crystal, symmetry, system, functional, remark, result
"Mo(NtBu)2(NMe2)2 adsorbed on W(110), with half a layer of O in threefold hollows (2×1)", -, "molecular adsorption, coverage 0.59 nm⁻²", r2SCAN+rVV10, -, "E_def(surface) 0.62 eV; distortion energy of the adsorbate, E_dist,ads 1.72 eV; adsorbate-slab interaction energy, excluding deformation energies -4.64 eV; non-local dispersion part of the adsorption energy -1.44 eV"
amorphous Ga2O3, -, "O atom (bonded to 3 Ga; 2.42 Å from the defect) at an O vacancy holding one H (charge +1; as H on metal; the missing O was bonded to 3 Ga; nearest metals Ga at 1.8 Å, Ga at 2.0 Å, Ga at 2.9 Å, Ga at 3.0 Å and Ga at 3.4 Å)", HSE06 on r2SCAN geometries, such values missed their lab check; a learned potential made the glass, ¹⁷O NMR quadrupolar coupling parameter C_Q 5.58 MHz
single selenium atom on an unsupported h-BN monolayer missing one nitrogen atom, -, "TS for traversing the defect, its two faces distinct once relaxed, one named upper by convention", r2SCAN+rVV10, -, "harmonic frequency of the adsorbate's highest mode (frozen substrate) 413 1/cm; 2nd highest guest harmonic frequency in the rigid-sheet approximation 394 1/cm; harmonic wavenumber of the guest with the sheet held still (3rd highest mode, negative if imaginary) -116 cm-1"
Ge(111) surface with each topmost Ge atom bonded to one H atom, -, "etch step (*Ge)3GeH + HBr(g) → (*Ge)2GeHBr + *GeH (HBr breaking the Ge-Ge back bond), cell area 1.25 nm²", RPBE//r2SCAN+rVV10, r2SCAN+rVV10 missed its lab check on barriers, "E(TS) − E(adsorbed reactants) 1.79 eV; saddle-point energy relative to the separated-reactant asymptote 1.84 eV; reverse barrier 1.11 eV; overall reaction barrier, taken as the greatest climb from any state to one after it 1.84 eV"
Ir, "Fm-3m, cubic", "uniaxial deformation normal to the (111) planes, Poisson effect suppressed", r2SCAN, past the first instability in r2SCAN, "lowest normal-mode frequency of a small supercell at tensile strain ε = 9% (centre-of-mass translations omitted, negative for an unstable mode) -1.14 THz; lowest normal-mode frequency of a small supercell at tensile strain ε = 15% (centre-of-mass translations omitted, negative for an unstable mode) -2.97 THz"
bare Mo(110), -, "HfCl4 adsorbed on a full inhibitor layer of ethanol (bound by EtOH → C2H5O* + ½ H2; 5.9 per nm²), 1.54 nm² cell, gas at 10 Pa", transition-state theory on optB88-vdW//r2SCAN+rVV10, not checked against measurements; with estimated vibrations, "log10 of the equilibrium fractional coverage by the intact molecule at 250 °C, ignoring reactions -7.8"
amorphous HfO2 with 6.7 OH per nm², -, "surface Hf atom (bonded to 6 O, and to F of the adsorbate; 3.8 Å below the adsorbate-free surface's top heavy atom) beside intact adsorbed HfF4, coverage 0.84 per nm²", r2SCAN ΔSCF on r2SCAN+rVV10 geometries, "its lab check passed, but had no case like this; one small patch, and a learned potential made the glass; its calibration, in a metal, may not carry over; less sure for a transition metal in a compound", "Hf 4f7/2 binding energy (referenced to the vacuum level of the adsorbate-free surface, calibrated to one measured line) 20.47 eV"
tetragonal-phase ZrO2 with space group P42/nmc, -, "film constrained in plane to the (101) net of the polar phase, biaxially strained by -1%, in its own energetically favored orientation", LDA, the same calculation in r2SCAN+rVV10 missed its lab check, "average clamped static dielectric constant 37.2; static κ normal to the film at fixed strain, fourfold axis about 45° off the film normal 34.3; smallest eigenvalue of the static εr tensor at zero strain change 20.1; middle eigenvalue of the static dielectric tensor at fixed strain 44.0; largest principal static dielectric constant at fixed strain 47.5"
cyclo[CH2CH2CH2CH2CH2CH2CH2CH2]* → cyclo[CH2CH2CH2CH2CH2CH2CH2CH]* + H* on θ-CuAl2(001) with Al termination, -, -, rev-vdW-DF2, not checked against measurements, ΔEr (each adsorbed species calculated separately) 0.36 eV
6-atom platinum cluster on the (111) surface of silver, -, most favorable stacked or standing-up configuration, r2SCAN+rVV10, -, "closest Pt···Pt contact within the cluster 2.56 Å; minimum distance to surface Ag atoms 2.60 Å; cluster charge by Bader (QTAIM) partitioning -0.97 e; ms of the cluster (Hirshfeld, net) 1.8 Bohr magnetons; metal–support adhesion energy of the whole cluster, with the free cluster held in its adsorbed shape (positive if bound) 9.94 eV"
interstitial H in amorphous In-Ga-Zn oxide (In:Ga:Zn = 4:1:1), -, mean over sites, DD-PBE0, "a learned potential made the glass; not checked against measurements; some of its traps are shallow in r2SCAN, and may ionise in a larger cell", "E_rel of OH next to two trapped electrons (charge -1, hydride taken as zero) -0.48 eV"
wurtzite AlN, P63mc, "C on N's site next to a vacancy of Al, charge -1, spin 1/2, about Cs symmetry, nucleus: N with 4 Al at 1.88 to 1.90 Å, 2.91 Å from the atom with the most spin, mean of 2 alike", r2SCAN on HSE06 geometries, this charge is never the stable one, ¹⁴N nuclear quadrupole coupling constant -0.05 MHz; Voronoi spin population of the atom 0.038 electrons
an isolated pair of neutral Cs and La atoms, -, "lowest electronic state found, classical scattering by the repulsive part of the potential, by centre-of-mass energy", scalar-relativistic PBE0, not checked against measurements, transport cross-section σtr at E = 100 eV 6.87 Å²; transport cross-section σtr at E = 300 eV 4.13 Å²; transport cross-section σtr at E = 1000 eV 2.19 Å²; transport cross-section σtr at E = 3000 eV 1.15 Å²
gaseous SbH2(SMe), -, name: dihydrido(methanethiolato)antimony, B2GP-PLYP-D3(BJ)//ωB97X-D3(BJ), not checked against measurements, vertical ionization energy 8.89 eV; adiabatic ionization energy 8.47 eV; EA_ad 0.25 eV; vertical detachment energy (VDE) of the anion 0.97 eV
amorphous Ga-Zn mixed oxide with a molar Ga-to-Zn ratio of 5:1, -, "Ga atom (bonded to 4 O at 1.81 to 1.85 Å), quenched, defect-free, sample ID 1", LAK on r2SCAN geometries, such values missed their lab check; a learned potential made the glass, quadrupole interaction constant C_Q of the ⁷¹Ga nucleus -9.8 MHz
amorphous InGaZnO4 of low density (5.24 g/cm³), -, "In atom (bonded to 5 O at 2.09 to 2.17 Å), defect-free, quenched sample 6", LAK on r2SCAN geometries, "such values missed their lab check, which had only other elements; a learned potential made the glass", ¹¹⁵In NQCC (C_Q) -122 MHz
gaseous Sr(O2CH)⁻, -, anion of: (formato)strontium, ωB97M-V//ωB97X-D3(BJ), -, spin multiplicity of the lowest electronic state 1
gaseous TiCl4(PMe3), -, name: tetrachloro(trimethylphosphine)titanium, ωB97M-V//ωB97X-D3(BJ), not checked against measurements; far from the other functionals, EA_ad 2.81 eV; vertical detachment energy (VDE) of the anion 3.16 eV
amorphous Si3N4 with 4.3 NH2 and 4.3 NH per nm², -, "reaction [C3H4F3S]* + MoO2Cl2 → Cl* + [C3H4F3S]MoO2Cl at a full inhibitor layer of CF3C2H4SH (bound by CF3C2H4SH + NH2* → C3H4SF3* + NH3; 3.4 per nm²), less one molecule per cell,, 1.16 nm² cell", HSE06-D3(BJ)//r2SCAN+rVV10, not checked against measurements; its edge-sharing tetrahedra may be unusually reactive; one patch of a glass that a learned potential made; the reference layer relaxed to a lower form; the slab has a lower form, "reaction energy including product desorption, relative to the separated reactants 0.40 eV"
pristine m-WO3(001), -, "ordered monolayer of the thiol C6H6S (R-SH → RS* + H*, R = phenyl, H* on a surface anion)", rev-vdW-DF2, "not checked against measurements; a small difference, which magnifies errors; at one density or more, protons moved, so the layer isn't quite the equation's product", differential reaction energy per molecule from 1.84 to 3.69 molecules/nm² (negative = favorable) -1.2 eV
Σ7 (21-30)[0001] symmetric tilt grain boundary in hcp Ru, -, -, RPBE, not checked against measurements, interfacial work of separation 4.49 J m⁻²
gas-phase dissociation Te(OH)(OMe) → Te(OH) + OCH3, -, -, PBE0-D3(BJ)//ωB97X-D3(BJ), not checked against measurements, D_0 2.20 eV
gas-phase dissociative electron attachment e⁻ + TeH(tBu) → Te(tBu) + H⁻, -, -, PBE0-D3(BJ)//ωB97X-D3(BJ), not checked against measurements, thermochemical onset at 0 K 2.08 eV
elementary step CH3C(C)CH* + * → CH3C(C)C* + H* on Rh(111), -, -, harmonic transition-state theory on RPBE//rev-vdW-DF2, -, "log10 kf(200 °C) in s⁻¹ 5.8; log10 kf(300 °C) in s⁻¹ 7.1; log10 kf(400 °C) in s⁻¹ 8.0; log10 of the reverse rate constant in s⁻¹ at 300 °C, per site at unit coverages 8.5"